First-principles data

crystal, symmetry, case, theory, remark, result
trigonal intermetallic Y₃IrPd₂Al₃, P31m, "Au_Pd defect, 1 in every 6 substituted", r2SCAN+SOC, -, substitution energy -0.08 eV
orthorhombic intermetallic La₅Ga₂ (110) surface, Ibam, 14.0 Å thick, HSE12s, doubtful: it includes the strain energy of another functional's geometry, surface energy 0.79 J/m2
trigonal magnesium cadmium zinc sulfide MgCdZn₄S₆, P3m1, "Hᵢ⁰ defect, supercell size: 36 atoms", hybrid DFT (HSE06), doubtful, net spin moment of the cell 0.500 μB; largest spin moment on one atom 0.115 μB
monoclinic Zn₅Cd₃S₂Se₄Te₂, Cm, -, DFT (LDA), doubtful: the gap is so narrow that the bands may be inverted, mean electron mass 0.06 m_e